Relaxed structures from a DFT study of TiCl4 adsorbed on Al-terminated γ-TiAl(110) precovered with 3.7 CH3CH(CH2)CH3 per nm²

They can include metastable forms and reference structures, such as a clean host or a free molecule. Learned potentials proposed many of the starting structures, and made any amorphous part.

A slab (Al48C20Cl4H45Ti37), relaxed in rev-vdW-DF2 with the first 48 atoms held:
154
Lattice="12.1905 0 0 -4.0635 11.2331 0 0 0 30" pbc="T T F"
Al 0 1.404 6
Al 4.064 1.404 6
Al 8.127 1.404 6
Al 0 4.212 6
Al 4.064 4.212 6
Al 8.127 4.212 6
Al 0 7.021 6
Al 4.064 7.021 6
Al 8.127 7.021 6
Al 0 9.829 6
Al 4.064 9.829 6
Al 8.127 9.829 6
Ti 2.032 0 7.404
Ti 6.095 0 7.404
Ti 10.159 0 7.404
Ti 2.032 2.808 7.404
Ti 6.095 2.808 7.404
Ti 10.159 2.808 7.404
Ti -2.032 5.617 7.404
Ti 2.032 5.617 7.404
Ti 6.095 5.617 7.404
Ti -2.032 8.425 7.404
Ti 2.032 8.425 7.404
Ti 6.095 8.425 7.404
Al 0 1.404 8.808
Al 4.064 1.404 8.808
Al 8.127 1.404 8.808
Al 0 4.212 8.808
Al 4.064 4.212 8.808
Al 8.127 4.212 8.808
Al 0 7.021 8.808
Al 4.064 7.021 8.808
Al 8.127 7.021 8.808
Al 0 9.829 8.808
Al 4.064 9.829 8.808
Al 8.127 9.829 8.808
Ti 2.032 0 10.212
Ti 6.095 0 10.212
Ti 10.159 0 10.212
Ti 2.032 2.808 10.212
Ti 6.095 2.808 10.212
Ti 10.159 2.808 10.212
Ti -2.032 5.617 10.212
Ti 2.032 5.617 10.212
Ti 6.095 5.617 10.212
Ti -2.032 8.425 10.212
Ti 2.032 8.425 10.212
Ti 6.095 8.425 10.212
Al -0.015 1.403 11.606
Al 4.058 1.418 11.617
Al 8.109 1.425 11.627
Al 8.137 4.205 11.605
Al 0.017 4.255 11.599
Al 4.046 7.008 11.632
Al 8.133 6.975 11.632
Al 0.021 7.057 11.629
Al 0.007 9.839 11.635
Al 4.055 9.812 11.6
Al 8.125 9.805 11.566
Al 4.057 4.188 11.701
Ti 6.088 11.189 12.929
Ti 10.254 2.891 12.98
Ti 6.101 5.573 13.046
Ti -2.099 8.411 13.025
Ti 6.157 8.367 12.962
Ti -2.112 11.219 12.975
Ti 6.125 0.013 13.07
Ti 1.921 2.84 13.06
Ti 2.015 5.64 13.085
Ti -1.93 5.652 13.07
Ti 6.158 2.79 13.193
Ti 2.053 8.477 13.166
Al 3.875 1.412 14.231
Al 8.402 1.444 14.322
Al 8.276 4.293 14.275
Al 8.122 9.776 14.271
Al 4.134 7.021 14.429
Al 4.241 9.812 14.371
Al -0.112 9.89 14.401
Al -0.004 1.33 14.53
Al -0.066 7.095 14.465
Al 8.084 7.022 14.759
Al 3.613 4.14 14.886
Al -0.09 4.203 14.874
H 6.172 2.531 15.508
C 6.898 1.706 15.675
H 6.304 0.796 15.833
Ti 2.071 8.629 15.886
H 10.358 0.251 15.976
C 11.344 0.648 16.273
H 8.907 3.785 16.466
C 4.48 4.055 16.736
H 5.232 4.862 16.694
Cl 3.641 7.007 16.722
C 7.577 7.035 16.723
Cl 0.402 7.155 16.73
H 8.148 9.933 16.662
Cl 3.873 10.058 16.666
Cl 0.481 10.299 16.69
H 1.83 0.429 16.838
H 11.14 1.589 16.808
H 5.051 3.116 16.75
H 1.278 4.591 16.837
H 6.767 6.285 16.779
C 0.349 3.993 16.863
H 7.181 4.142 16.851
H 7.077 8.001 16.933
H 8.64 1.453 16.991
C 7.694 2.028 16.993
H 0.694 2.951 16.981
H -2.181 8.267 17.013
C 8.043 3.506 17.102
C 7.962 10.889 17.216
H 9.221 5.862 17.457
H 2.69 2.268 17.563
C 1.183 0.174 17.692
H -1.213 5.179 17.803
C 8.639 6.739 17.79
H 10.292 2.73 18.025
H 2.82 4.763 17.952
C -2.578 7.9 17.973
H 8.345 3.763 18.126
C 3.7 4.114 18.064
C -0.479 4.414 18.105
H 6.135 10.033 18.079
H 6.58 0.556 18.187
C 6.928 1.595 18.25
H 1.035 1.081 18.293
H -2.343 10.678 18.314
H 6.055 2.239 18.412
C 3.208 2.715 18.42
C 7.049 10.55 18.404
H -3.088 8.733 18.471
H -1.723 7.614 18.604
H 4.046 2.049 18.681
C 10.945 3.249 18.736
H 10.812 0.243 18.921
H 1.006 5.86 18.878
H 4.865 5.728 18.977
H 7.582 1.686 19.133
H -0.54 2.508 19.145
H 7.334 5.534 19.083
C 8.009 6.398 19.147
H 7.557 9.91 19.141
C 4.535 4.704 19.206
C 0.381 5.028 19.225
H 2.515 2.724 19.275
H 5.433 4.096 19.402
H 7.417 7.252 19.516
H 10.318 3.603 19.571
H 1.047 4.266 19.66
H 8.785 6.176 19.901
H -0.264 5.405 20.036
H 3.947 4.739 20.139

A slab (Al48C20Cl4H45Ti37), relaxed in rev-vdW-DF2 with the first 48 atoms held:
154
Lattice="12.1905 0 0 -4.0635 11.2331 0 0 0 30" pbc="T T F"
Al 0 1.404 6
Al 4.064 1.404 6
Al 8.127 1.404 6
Al 0 4.212 6
Al 4.064 4.212 6
Al 8.127 4.212 6
Al 0 7.021 6
Al 4.064 7.021 6
Al 8.127 7.021 6
Al 0 9.829 6
Al 4.064 9.829 6
Al 8.127 9.829 6
Ti 2.032 0 7.404
Ti 6.095 0 7.404
Ti 10.159 0 7.404
Ti 2.032 2.808 7.404
Ti 6.095 2.808 7.404
Ti 10.159 2.808 7.404
Ti -2.032 5.617 7.404
Ti 2.032 5.617 7.404
Ti 6.095 5.617 7.404
Ti -2.032 8.425 7.404
Ti 2.032 8.425 7.404
Ti 6.095 8.425 7.404
Al 0 1.404 8.808
Al 4.064 1.404 8.808
Al 8.127 1.404 8.808
Al 0 4.212 8.808
Al 4.064 4.212 8.808
Al 8.127 4.212 8.808
Al 0 7.021 8.808
Al 4.064 7.021 8.808
Al 8.127 7.021 8.808
Al 0 9.829 8.808
Al 4.064 9.829 8.808
Al 8.127 9.829 8.808
Ti 2.032 0 10.212
Ti 6.095 0 10.212
Ti 10.159 0 10.212
Ti 2.032 2.808 10.212
Ti 6.095 2.808 10.212
Ti 10.159 2.808 10.212
Ti -2.032 5.617 10.212
Ti 2.032 5.617 10.212
Ti 6.095 5.617 10.212
Ti -2.032 8.425 10.212
Ti 2.032 8.425 10.212
Ti 6.095 8.425 10.212
Al -0.012 1.405 11.59
Al 4.061 1.387 11.59
Al 8.128 1.396 11.626
Al 0.016 4.223 11.641
Al 8.132 4.211 11.591
Al 4.064 7.03 11.634
Al 8.138 6.997 11.615
Al 0.003 7.056 11.623
Al -0.005 9.834 11.637
Al 4.068 9.799 11.62
Al 8.109 9.847 11.606
Al 4.076 4.214 11.658
Ti 2.041 2.79 12.991
Ti 6.115 2.783 12.97
Ti 10.154 2.806 13.011
Ti -1.986 5.633 12.99
Ti 6.13 5.634 13.048
Ti 2.035 5.661 13.04
Ti 6.197 8.391 13.039
Ti -2.135 8.462 13.022
Ti 2.078 11.205 13.044
Ti 6.052 11.223 13.005
Ti -2.109 11.221 13.064
Ti 2.011 8.452 13.161
Al 4.063 1.388 14.244
Al -0.061 1.398 14.268
Al 8.13 4.195 14.263
Al 4.115 7.022 14.42
Al -0.154 7.089 14.44
Al 4.218 9.792 14.434
Al -0.106 9.884 14.423
Al 3.914 4.146 14.648
Al -0.085 4.205 14.559
Al 8.132 6.958 14.683
Al 8.398 1.427 14.793
Al 8.151 9.862 14.789
Ti 2.006 8.505 15.899
H 5.44 3.102 16.396
H 1.456 3.292 16.354
C 0.715 4.108 16.409
H 9.61 5.919 16.449
H 6.688 1.003 16.542
C 4.711 3.919 16.516
H 1.291 5.038 16.504
C 7.581 1.644 16.645
H 7.194 2.677 16.606
H 5.314 4.833 16.65
C 8.788 6.65 16.574
Cl 0.726 10.374 16.628
Cl 3.304 6.685 16.668
Cl 3.945 9.717 16.724
C 7.539 10.124 16.709
H 7.226 11.186 16.72
H 11.007 2.096 16.838
H 6.072 7.1 16.78
Cl 0.071 7.281 16.755
H 6.593 9.558 16.756
H 2.986 1.823 16.859
H 9.292 7.584 16.875
H -1.871 9.817 17.014
H 7.54 5.117 17.387
H -1.139 4.471 17.472
H 1.704 0.184 17.594
C -0.207 3.888 17.612
H 0.37 1.81 17.672
C -0.555 2.408 17.691
H 2.924 4.217 17.706
C 7.829 6.15 17.664
C 3.469 2.15 17.797
C 3.848 3.625 17.755
C 6.535 6.955 17.769
C -2.386 10.345 17.831
H 9.146 0.818 17.945
H 4.364 1.526 17.943
H 9.218 3.399 17.891
C 8.24 1.444 18.031
C 8.379 9.835 17.96
H 8.453 8.746 18.067
H 6.699 7.947 18.205
H 5.805 6.443 18.409
H 2.773 1.932 18.623
H 11.092 2.153 18.609
C 8.624 2.808 18.602
H 2.903 11.006 18.708
H 7.711 3.381 18.823
H -1.801 10.185 18.752
C 0.418 4.353 18.936
H 0.743 5.402 18.883
C 7.294 0.767 19.036
H 9.455 5.5 18.988
C 8.531 6.095 19.029
H 5.545 3.546 19.135
C 4.546 4.005 19.067
H 6.394 1.384 19.188
H 1.293 3.737 19.195
H 4.663 5.093 19.161
C 7.696 10.343 19.238
H 11.733 0.208 19.27
H 6.658 9.982 19.308
H 8.805 7.11 19.361
H 9.193 2.72 19.542
H -0.31 4.262 19.759
H 7.875 5.658 19.8
H 3.957 3.66 19.933
H 7.79 0.655 20.014
H 8.238 9.995 20.133

A slab (Al48C20Cl4H45Ti37), relaxed in rev-vdW-DF2 with the first 48 atoms held:
154
Lattice="12.1905 0 0 -4.0635 11.2331 0 0 0 30" pbc="T T F"
Al 0 1.404 6
Al 4.064 1.404 6
Al 8.127 1.404 6
Al 0 4.212 6
Al 4.064 4.212 6
Al 8.127 4.212 6
Al 0 7.021 6
Al 4.064 7.021 6
Al 8.127 7.021 6
Al 0 9.829 6
Al 4.064 9.829 6
Al 8.127 9.829 6
Ti 2.032 0 7.404
Ti 6.095 0 7.404
Ti 10.159 0 7.404
Ti 2.032 2.808 7.404
Ti 6.095 2.808 7.404
Ti 10.159 2.808 7.404
Ti -2.032 5.617 7.404
Ti 2.032 5.617 7.404
Ti 6.095 5.617 7.404
Ti -2.032 8.425 7.404
Ti 2.032 8.425 7.404
Ti 6.095 8.425 7.404
Al 0 1.404 8.808
Al 4.064 1.404 8.808
Al 8.127 1.404 8.808
Al 0 4.212 8.808
Al 4.064 4.212 8.808
Al 8.127 4.212 8.808
Al 0 7.021 8.808
Al 4.064 7.021 8.808
Al 8.127 7.021 8.808
Al 0 9.829 8.808
Al 4.064 9.829 8.808
Al 8.127 9.829 8.808
Ti 2.032 0 10.212
Ti 6.095 0 10.212
Ti 10.159 0 10.212
Ti 2.032 2.808 10.212
Ti 6.095 2.808 10.212
Ti 10.159 2.808 10.212
Ti -2.032 5.617 10.212
Ti 2.032 5.617 10.212
Ti 6.095 5.617 10.212
Ti -2.032 8.425 10.212
Ti 2.032 8.425 10.212
Ti 6.095 8.425 10.212
Al -0.001 1.411 11.617
Al 4.053 1.407 11.598
Al 8.145 1.42 11.639
Al 0.013 4.23 11.62
Al 8.137 4.211 11.595
Al 0.01 7.043 11.615
Al 4.044 7.016 11.631
Al 8.13 6.983 11.621
Al 0.006 9.844 11.608
Al 4.071 9.813 11.617
Al 8.114 9.827 11.583
Al 4.046 4.207 11.672
Ti 1.976 0.009 13.004
Ti 10.146 -0.001 13
Ti 6.099 2.8 12.992
Ti 10.225 2.839 13.02
Ti -1.993 5.614 13.008
Ti 6.079 5.611 13.045
Ti -2.103 8.424 12.967
Ti 6.165 8.378 13.012
Ti 6.17 0.003 13.053
Ti 1.977 2.836 13.094
Ti 1.966 5.622 13.11
Ti 2.022 8.465 13.123
Al 4.027 1.407 14.26
Al 8.155 4.24 14.253
Al 8.091 9.79 14.286
Al -0.084 9.886 14.32
Al 4.095 7.032 14.403
Al -0.115 7.082 14.427
Al 4.202 9.82 14.4
Al -0.105 1.31 14.702
Al 3.951 4.146 14.684
Al 8.456 1.437 14.777
Al 8.173 6.996 14.751
Al 0.287 4.212 14.965
Ti 1.994 8.6 15.838
H -1.941 10.715 16.155
H 7.518 3.112 16.391
H 5.513 3.264 16.502
Cl 0.801 10.546 16.502
C 8.25 2.307 16.617
C 4.716 4.025 16.556
H -1.333 5.012 16.612
Cl 3.173 6.708 16.603
H 5.903 7.792 16.59
C -0.072 0.927 16.698
H 9.215 2.838 16.742
H 5.228 4.988 16.702
C 8.497 6.898 16.748
Cl 0.024 7.485 16.706
Cl 3.897 9.809 16.697
C -0.538 4.276 16.835
H 7.838 9.995 16.756
H -1.074 3.318 16.935
H 9.275 6.12 16.854
H 11.116 1.24 17.03
H 8.989 7.849 17.026
H 0.633 1.671 17.097
H 3.41 1.656 17.082
C -2.297 10.511 17.175
C -3.785 10.793 17.299
H 2.727 3.992 17.422
H 6.902 5.633 17.435
H -2.04 9.472 17.428
C 6.261 7.674 17.625
C 3.753 3.704 17.718
C 7.344 6.608 17.717
H 6.985 1.02 17.816
H 9.428 0.192 17.919
H 6.651 8.649 17.95
H -1.739 11.165 17.86
C 7.844 1.697 17.972
C 3.762 2.201 17.973
H 0.977 5.286 18.051
H 4.781 1.85 18.198
C 0.101 4.631 18.205
H 5.396 7.436 18.261
H 1.305 2.809 18.465
H 6.654 3.452 18.508
C 8.987 0.917 18.61
H -1.314 6.275 18.619
H 3.117 1.915 18.818
C 8.04 10.681 18.79
H 9.785 1.611 18.922
C 7.427 2.807 18.941
H 4.071 5.558 18.851
C 0.554 3.402 18.993
C 4.066 4.471 19.012
H 6.961 10.71 18.976
C -0.899 5.378 19.096
H -0.305 2.745 19.203
H 8.296 3.442 19.178
C 7.819 6.49 19.17
H 8.432 9.741 19.211
H 0.378 0.279 19.343
H 10.45 4.71 19.344
H 8.55 5.683 19.296
H 5.046 4.187 19.42
H 8.649 0.371 19.506
H 8.294 7.429 19.498
H 3.31 4.248 19.781
H 6.969 6.289 19.843
H 7.045 2.392 19.889
H 0.985 3.706 19.96
H -0.427 5.683 20.045

A slab (Al48C20Cl4H45Ti37), relaxed in rev-vdW-DF2 with the first 48 atoms held:
154
Lattice="12.1905 0 0 -4.0635 11.2331 0 0 0 30" pbc="T T F"
Al 0 1.404 6
Al 4.064 1.404 6
Al 8.127 1.404 6
Al 0 4.212 6
Al 4.064 4.212 6
Al 8.127 4.212 6
Al 0 7.021 6
Al 4.064 7.021 6
Al 8.127 7.021 6
Al 0 9.829 6
Al 4.064 9.829 6
Al 8.127 9.829 6
Ti 2.032 0 7.404
Ti 6.095 0 7.404
Ti 10.159 0 7.404
Ti 2.032 2.808 7.404
Ti 6.095 2.808 7.404
Ti 10.159 2.808 7.404
Ti -2.032 5.617 7.404
Ti 2.032 5.617 7.404
Ti 6.095 5.617 7.404
Ti -2.032 8.425 7.404
Ti 2.032 8.425 7.404
Ti 6.095 8.425 7.404
Al 0 1.404 8.808
Al 4.064 1.404 8.808
Al 8.127 1.404 8.808
Al 0 4.212 8.808
Al 4.064 4.212 8.808
Al 8.127 4.212 8.808
Al 0 7.021 8.808
Al 4.064 7.021 8.808
Al 8.127 7.021 8.808
Al 0 9.829 8.808
Al 4.064 9.829 8.808
Al 8.127 9.829 8.808
Ti 2.032 0 10.212
Ti 6.095 0 10.212
Ti 10.159 0 10.212
Ti 2.032 2.808 10.212
Ti 6.095 2.808 10.212
Ti 10.159 2.808 10.212
Ti -2.032 5.617 10.212
Ti 2.032 5.617 10.212
Ti 6.095 5.617 10.212
Ti -2.032 8.425 10.212
Ti 2.032 8.425 10.212
Ti 6.095 8.425 10.212
Al 4.056 1.386 11.645
Al 8.128 1.383 11.58
Al 0.011 4.246 11.608
Al 4.071 4.212 11.603
Al 8.11 4.182 11.574
Al 0.002 7.01 11.642
Al 4.077 7.007 11.631
Al 8.105 7.042 11.587
Al -0.007 9.781 11.636
Al 4.062 9.838 11.63
Al 8.136 9.851 11.607
Al 0.007 1.443 11.664
Ti 10.175 0.026 13.001
Ti 6.12 2.743 12.955
Ti 10.098 2.869 13.008
Ti 6.167 5.557 12.978
Ti 9.944 5.597 13.038
Ti 6.074 8.483 12.992
Ti 2.004 11.167 13.013
Ti 2.082 2.867 13.071
Ti -2.159 8.407 13.138
Ti 2.176 8.383 13.147
Ti -2 11.224 13.074
Ti 2.171 5.653 13.241
Al 8.115 1.371 14.237
Al -0.036 4.27 14.235
Al 4.252 4.149 14.282
Al -0.138 6.971 14.29
Al 4.393 7.011 14.392
Al 7.969 7.019 14.43
Al 0.058 9.763 14.399
Al 8.055 9.867 14.404
Al 0.138 1.503 14.57
Al 3.889 1.427 14.828
Al 8.094 4.148 14.846
Al 4.373 9.893 14.775
H 2.042 5.994 15.524
C 2.728 6.878 15.575
H 2.079 7.781 15.62
Ti -2.09 8.388 15.871
H 10.48 2.371 16.148
C 11.304 1.658 16.318
H 10.824 0.672 16.422
H 5.253 5.615 16.539
H 6.985 2.845 16.625
Cl -0.717 6.553 16.565
H 3.071 11.101 16.561
Cl 8.207 7.121 16.721
Cl -0.177 9.616 16.704
Cl -3.405 10.2 16.669
C 3.703 10.198 16.674
H 5.357 0.825 16.766
C 4.51 1.536 16.769
C 7.865 3.499 16.782
H 0.662 3.938 16.799
H 4.982 2.532 16.855
H 8.707 2.796 16.941
H 3.794 4.648 16.911
H 2.983 9.404 16.943
C 3.446 6.8 16.972
H 4.09 7.687 17.049
C 4.338 5.577 17.154
H 6.115 8.918 17.188
H 9.358 0.096 17.545
H 0.896 1.603 17.547
H -0.954 4.039 17.541
C -0.109 2.053 17.582
C 0.032 3.569 17.632
H 2.765 0.641 17.71
H 2.54 3.173 17.739
C 4.685 10.454 17.83
H 7.04 5.192 17.859
C 3.609 1.289 18.003
H 9.612 5.273 18.012
H 1.755 7.745 17.999
C 7.647 4.301 18.085
H 1.785 5.971 18.115
C 2.416 6.873 18.104
C 5.644 9.296 18.108
H 4.661 5.493 18.204
C 3.03 2.598 18.535
H 0.49 3.921 18.569
H 5.123 8.456 18.597
H 5.905 3.144 18.723
C 8.955 4.764 18.726
H 6.452 9.604 18.789
H 0.75 10.873 18.826
H 11.389 0.434 18.876
H 7.337 0.456 18.948
C 11.403 1.534 18.857
H 10.361 1.885 18.924
H 3.824 3.227 18.966
C 4.344 0.579 19.149
C 6.869 3.483 19.12
H 9.501 3.9 19.136
H 2.928 6.943 19.078
C 3.933 10.826 19.111
H 2.288 2.412 19.327
H 7.442 2.591 19.419
H 3.303 9.984 19.447
H 5.135 1.22 19.565
H 8.759 5.458 19.559
H -0.254 1.882 19.757
H 4.631 11.074 19.929
H 3.642 0.342 19.966
H 6.678 4.078 20.03

A slab (Al48C20Cl4H45Ti37, net moment 0.2 μB), relaxed in rev-vdW-DF2 with the first 48 atoms held:
154
Lattice="12.1905 0 0 -4.0635 11.2331 0 0 0 30" pbc="T T F"
Al 0 1.404 6
Al 4.064 1.404 6
Al 8.127 1.404 6
Al 0 4.212 6
Al 4.064 4.212 6
Al 8.127 4.212 6
Al 0 7.021 6
Al 4.064 7.021 6
Al 8.127 7.021 6
Al 0 9.829 6
Al 4.064 9.829 6
Al 8.127 9.829 6
Ti 2.032 0 7.404
Ti 6.095 0 7.404
Ti 10.159 0 7.404
Ti 2.032 2.808 7.404
Ti 6.095 2.808 7.404
Ti 10.159 2.808 7.404
Ti -2.032 5.617 7.404
Ti 2.032 5.617 7.404
Ti 6.095 5.617 7.404
Ti -2.032 8.425 7.404
Ti 2.032 8.425 7.404
Ti 6.095 8.425 7.404
Al 0 1.404 8.808
Al 4.064 1.404 8.808
Al 8.127 1.404 8.808
Al 0 4.212 8.808
Al 4.064 4.212 8.808
Al 8.127 4.212 8.808
Al 0 7.021 8.808
Al 4.064 7.021 8.808
Al 8.127 7.021 8.808
Al 0 9.829 8.808
Al 4.064 9.829 8.808
Al 8.127 9.829 8.808
Ti 2.032 0 10.212
Ti 6.095 0 10.212
Ti 10.159 0 10.212
Ti 2.032 2.808 10.212
Ti 6.095 2.808 10.212
Ti 10.159 2.808 10.212
Ti -2.032 5.617 10.212
Ti 2.032 5.617 10.212
Ti 6.095 5.617 10.212
Ti -2.032 8.425 10.212
Ti 2.032 8.425 10.212
Ti 6.095 8.425 10.212
Al 8.12 1.367 11.621
Al 0 4.228 11.618
Al 4.068 4.242 11.627
Al 8.124 4.177 11.618
Al -0.001 7.016 11.623
Al 8.139 7.024 11.591
Al -0.003 9.822 11.625
Al 4.055 9.81 11.647
Al 8.144 9.846 11.598
Al 0.015 1.434 11.651
Al 4.063 1.409 11.652
Al 4.051 7.022 11.7
Ti 2.025 0.034 13.025
Ti 10.213 0 13.025
Ti 6.102 2.773 13.006
Ti 10.115 2.797 13.017
Ti 6.178 5.597 12.977
Ti 10.095 5.572 13.03
Ti -2.052 8.433 13.003
Ti 6.149 8.451 12.989
Ti 2.05 2.896 13.069
Ti 1.998 11.167 13.082
Ti 1.981 5.648 13.162
Ti 1.961 8.41 13.168
Al 8.142 1.341 14.33
Al -0.102 4.192 14.294
Al 4.205 4.286 14.303
Al 8.147 7.034 14.331
Al -0.121 9.847 14.33
Al 4.175 9.809 14.338
Al 8.166 9.824 14.312
Al -0.216 7.005 14.372
Al 8.139 4.184 14.697
Al 0.29 1.414 14.757
Al 3.948 1.424 14.759
H 2.44 6.111 15.138
C 1.732 7.001 15.144
Al 5.261 6.992 15.104
H 2.401 7.918 15.174
H -0.111 6.872 16.426
H 2.205 11.216 16.465
H 10.512 4.57 16.622
C 1.013 6.952 16.555
C -0.162 1.536 16.711
C 4.121 1.805 16.742
H 11.032 2.009 16.73
C 7.764 4.184 16.685
H 4.73 2.729 16.829
H 6.823 3.611 16.79
H 1.202 4.782 16.768
H 0.904 9.119 16.753
H -2.31 10.778 16.806
H 3.095 2.101 17.039
H 7.509 5.225 16.962
H 7.358 10.713 16.988
C 4.924 7.054 17.066
H 7.641 7.805 17.081
H 0.531 2.262 17.183
H 3.834 7.159 17.183
H 9.104 2.628 17.345
C 1.215 8.242 17.343
H 5.525 9.124 17.337
C 1.381 5.7 17.353
C 12.006 0.246 17.544
C 6.136 0.431 17.464
H 6.758 1.341 17.502
H 5.174 6.063 17.494
C 10.079 4.523 17.637
H 2.445 5.712 17.634
H 2.274 8.384 17.603
H 0.015 11.07 17.629
C 4.669 0.767 17.736
C 8.822 3.654 17.66
C -2.835 10.943 17.763
H 9.834 5.556 17.939
C 5.625 8.16 17.88
C 7.114 7.865 18.052
H 2.47 10.958 18.212
H 1.817 0.437 18.343
H -1.341 4.141 18.323
H 0.782 5.641 18.273
H 0.628 8.229 18.271
H -2.833 9.993 18.319
H 7.258 6.902 18.569
H 7.612 8.641 18.649
H 10.255 0.783 18.745
C 11.303 0.476 18.888
H 7.384 2.928 19.147
C 8.279 3.566 19.093
C 4.506 1.256 19.182
H 3.904 8.604 19.164
H 5.091 2.176 19.343
C 4.966 8.331 19.255
H 3.456 1.487 19.416
H -0.377 1.276 19.451
H 8.001 4.568 19.46
H 7.249 10.803 19.514
H 9.034 3.155 19.783
H 5.021 7.39 19.826
H 5.465 9.116 19.845
H 4.858 0.5 19.903
Cl -1.735 7.693 19.88
Cl -0.229 4.681 21.098
Cl 1.586 7.766 21.181
Ti -0.398 6.848 21.419
Cl -1.199 7.263 23.411

A slab (Al48C20H45Ti36), relaxed in rev-vdW-DF2 with the first 48 atoms held:
149
Lattice="12.1905 0 0 -4.0635 11.2331 0 0 0 30" pbc="T T F"
Al 0 1.404 6
Al 4.064 1.404 6
Al 8.127 1.404 6
Al 0 4.212 6
Al 4.064 4.212 6
Al 8.127 4.212 6
Al 0 7.021 6
Al 4.064 7.021 6
Al 8.127 7.021 6
Al 0 9.829 6
Al 4.064 9.829 6
Al 8.127 9.829 6
Ti 2.032 0 7.404
Ti 6.095 0 7.404
Ti 10.159 0 7.404
Ti 2.032 2.808 7.404
Ti 6.095 2.808 7.404
Ti 10.159 2.808 7.404
Ti -2.032 5.617 7.404
Ti 2.032 5.617 7.404
Ti 6.095 5.617 7.404
Ti -2.032 8.425 7.404
Ti 2.032 8.425 7.404
Ti 6.095 8.425 7.404
Al 0 1.404 8.808
Al 4.064 1.404 8.808
Al 8.127 1.404 8.808
Al 0 4.212 8.808
Al 4.064 4.212 8.808
Al 8.127 4.212 8.808
Al 0 7.021 8.808
Al 4.064 7.021 8.808
Al 8.127 7.021 8.808
Al 0 9.829 8.808
Al 4.064 9.829 8.808
Al 8.127 9.829 8.808
Ti 2.032 0 10.212
Ti 6.095 0 10.212
Ti 10.159 0 10.212
Ti 2.032 2.808 10.212
Ti 6.095 2.808 10.212
Ti 10.159 2.808 10.212
Ti -2.032 5.617 10.212
Ti 2.032 5.617 10.212
Ti 6.095 5.617 10.212
Ti -2.032 8.425 10.212
Ti 2.032 8.425 10.212
Ti 6.095 8.425 10.212
Al 0.001 1.427 11.606
Al 4.059 1.398 11.604
Al 4.064 4.219 11.639
Al 8.122 4.195 11.621
Al -0.009 7.028 11.61
Al 4.076 7.04 11.628
Al 8.123 6.994 11.627
Al -0.013 9.815 11.621
Al 4.078 9.818 11.61
Al 8.132 9.834 11.609
Al 8.128 1.396 11.672
Al 0.002 4.22 11.653
Ti 2.02 0.002 12.982
Ti 2.047 2.82 13.031
Ti 6.065 2.803 13.031
Ti 2.058 5.644 13.024
Ti 6.081 5.614 13.037
Ti 10.147 5.609 13.026
Ti -2.108 8.4 13.036
Ti 2.001 11.21 13.013
Ti 6.147 11.228 13.027
Ti 10.165 2.806 13.062
Ti 2.017 8.43 13.064
Ti 6.191 8.42 13.06
Al 4.053 1.371 14.312
Al 0.002 1.46 14.306
Al 8.11 4.172 14.322
Al 4.103 7.04 14.338
Al -0.045 7.065 14.305
Al -0.074 9.829 14.347
Al 4.118 9.781 14.289
Al 8.098 1.392 14.634
Al 0.229 4.226 14.739
Al 8.115 6.978 14.719
Al 3.832 4.175 14.777
Al 8.309 9.858 14.766
H 0.814 0.331 16.502
C 7.935 0.683 16.542
H -0.118 6.047 16.537
H 6.052 8.65 16.489
H 4.169 10.844 16.528
C 0.107 4.961 16.636
H 4.351 1.432 16.716
H 5.938 6.111 16.732
C 8.002 6.689 16.725
C -3.77 10.593 16.672
H 6.858 0.677 16.797
C 4.037 4.221 16.784
H -1.622 8.735 16.787
H 8.457 5.693 16.893
H 7.381 10.863 16.941
H 5.12 4.235 17.003
H 1.135 4.933 17.048
H 7.958 3.359 17.124
H 10.34 4.193 17.116
H 3.662 5.224 17.071
H 9.769 1.569 17.242
H 8.684 7.399 17.222
H -1.043 10.365 17.212
H 2.366 2.909 17.259
H -0.185 2.311 17.379
C 6.607 6.718 17.37
C 5.998 8.119 17.454
C 8.753 1.383 17.636
C -0.891 4.369 17.641
C -1.642 9.509 17.572
C 4.183 1.868 17.721
C 3.364 3.155 17.669
H 4.937 8.067 17.753
C -3.074 9.944 17.882
C 8.127 2.723 18.011
H 5.18 2.062 18.146
C -0.386 3.034 18.186
H 6.52 8.731 18.206
H 8.551 9.043 18.167
H 3.693 1.095 18.333
H -1.564 6.298 18.422
H 7.148 2.566 18.491
H -1.14 9.102 18.464
H 5.323 10.78 18.644
H 0.55 3.181 18.745
H 8.758 3.286 18.715
H 6.965 5.045 18.741
C -1.155 5.346 18.794
C 6.619 6.088 18.769
C 8.886 0.498 18.882
H 1.49 0.595 18.866
H 11.078 2.576 18.873
C 3.178 3.683 19.099
H 2.561 4.594 19.113
C -3.11 10.891 19.089
H 5.614 6.103 19.221
H 7.889 0.26 19.29
H -0.218 5.564 19.332
H 7.298 6.649 19.433
H 8.046 11.159 19.352
H 4.157 3.936 19.538
H 10.318 4.931 19.52
H 9.464 0.999 19.675
H 2.699 2.934 19.751
H -2.64 10.43 19.973
